Calculated properties

Co₂RhSb₃ [P6̄m2] by r2SCAN+rVV10 -> cell volume per atom 17.3 Å^3/atom